{"formula": "HfTaB4", "sg": "P6/mmm", "case": "V substituting for Hf, 1 in 4", "xc": "AM05", "electronic density of states near the Fermi level (within about 0.4 eV) [states/eV per atom]": 0.303, "total spin moment m_s of the cell [μ_B]": 0.008, "largest atomic spin magnetic moment [μ_B]": 0.005}
{"formula": "V2Ru", "sg": "I4/mmm, tetragonal", "xc": "r2SCAN", "electronic density of states near the Fermi level (within about 0.4 eV) [states/eV per atom]": 0.751}
{"formula": "ScPdGa4", "sg": "P2_1/m, monoclinic", "case": "Si replacing Ga (5-fold site), 1 in every 16 substituted", "xc": "PBEsol", "electronic density of states near the Fermi level (within about 0.4 eV) [states/eV per atom]": 0.315}
{"formula": "Ca2Pd6Ga", "sg": "C2/m, monoclinic", "xc": "r²SCAN+SOC", "electronic density of states near the Fermi level (within about 0.4 eV) [states/eV per atom]": 0.368}
{"formula": "W", "sg": "Pm-3n", "xc": "TPSS", "electronic density of states near the Fermi level (within about 0.4 eV) [states/eV per atom]": 0.403}
{"formula": "Y2Co2Zn", "sg": "P4/mbm", "case": "Ga substituting for Zn, 1 in 6", "xc": "r²SCAN+rVV10", "electronic density of states near the Fermi level (within about 0.4 eV) [states/eV per atom]": 0.800, "spin polarisation of the electronic states near the Fermi level [%]": -32.68, "total spin moment m_s of the cell [μ_B]": 12.54, "largest atomic spin magnetic moment [μ_B]": 1.517}
{"formula": "Mg2Pt9Sb", "sg": "P4/mmm, tetragonal", "xc": "PBEsol", "electronic density of states near the Fermi level (within about 0.4 eV) [states/eV per atom]": 0.605}
{"formula": "Ni4CuIn", "sg": "F-43m, cubic", "case": "Zn replacing Ni, 1 in every 16 substituted", "xc": "rSCAN", "remark": "not the ground state; doubtful", "electronic density of states near the Fermi level (within about 0.4 eV) [states/eV per atom]": 0.926}
{"formula": "Ti2Rh", "sg": "I4/mmm", "case": "Sb substituting for Ti, 25% Sb", "xc": "PBEsol", "electronic density of states near the Fermi level (within about 0.4 eV) [states/eV per atom]": 0.754}
{"formula": "V4AgGaC2", "sg": "P-6m2, hexagonal", "case": "B replacing C, 1 in every 8 substituted", "xc": "HSE06", "electronic density of states near the Fermi level (within about 0.4 eV) [states/eV per atom]": 0.406}
{"formula": "RuBi2O6", "sg": "C2/m, monoclinic", "case": "Te replacing Bi (8-fold site), 1 in every 8 substituted", "xc": "r²SCAN+SOC", "electronic density of states near the Fermi level (within about 0.4 eV) [states/eV per atom]": 0.324}
{"formula": "Pt3Sn2", "sg": "Cmcm", "case": "neutral H interstitial, 30-atom cell", "xc": "optB88-vdW", "electronic density of states near the Fermi level (within about 0.4 eV) [states/eV per atom]": 0.366}
{"formula": "ZrIrRhIn", "sg": "I-4m2, tetragonal", "case": "Co replacing Ir, 1 in every 8 substituted", "xc": "r2SCAN", "electronic density of states near the Fermi level (within about 0.4 eV) [states/eV per atom]": 0.311}
{"formula": "MgPd6Ga8", "sg": "R-3", "xc": "rev-vdW-DF2", "electronic density of states near the Fermi level (within about 0.4 eV) [states/eV per atom]": 0.288}
{"formula": "W4Mo3C7", "sg": "P-6m2, hexagonal", "case": "Hf replacing W (site 2 of 2), doped with 8.33% hafnium", "xc": "PBEsol", "electronic density of states near the Fermi level (within about 0.4 eV) [states/eV per atom]": 0.247}
{"formula": "Rb2Au6SnSi", "sg": "R3m, rhombohedral", "xc": "PBEsol", "electronic density of states near the Fermi level (within about 0.4 eV) [states/eV per atom]": 0.229, "ω_max(Γ) of the simulation cell [1/cm]": 324.4}